Computed values

## ordered Ta₁.₅Nb₁.₅W in No. 44
r2SCAN results
E_f: 0.0 eV per atom

## ZnRhF6 in R-3
PBEsol results
E_f: -1.8 eV per atom

## Sr2Cu2HfSe5 in C2/m
BEEF-vdW results
remark: doubtful: it includes the strain energy of another functional's geometry
E_f: -1.3 eV per atom

## PuAl in No. 123
OFR2 results
remark: doubtful: it includes the strain energy of another functional's geometry
E_f: -0.4 eV per atom

## Na2LiCa6N3Se3 in C2/m
PBEsol results
E_f: -1.2 eV per atom

## VTa2TiN4 in P3m1
WC results
remark: doubtful: it includes the strain energy of another functional's geometry
E_f: -1.5 eV per atom

## CaLi₄P₂ in No. 65
MS-PBEl results
remark: doubtful: it includes the strain energy of another functional's geometry
E_f: -0.6 eV per atom

## W2Nb2CN in P3m1
PBEsol results
E_f: -0.4 eV per atom

## La2VAlO6 in P4/mmm
r2SCAN results
E_f: -3.4 eV per atom

## Ge₃Pb₄C₅ in No. 156
PET-OMat-S (machine-learned potential) results
E_f: 0.9 eV per atom

## CdGeTeO6 in P-31m
PBEsol+D3(BJ) results
remark: doubtful: it includes the strain energy of another functional's geometry
E_f: -1.2 eV per atom

## Y₂Ni₃ in No. 64
PBEsol results
E_f: -0.4 eV per atom